Computed values

Task: estimate the PBE0-D3(BJ)//ωB97X-D3(BJ) result for the bimolecular gas-phase exchange WO2Cl2 + SiH2I2 → WO2ClI + SiH2ClI (remark: not checked against measurements).
Answer: H(products) − H(reactants) at 298 K -7.3 kJ mol⁻¹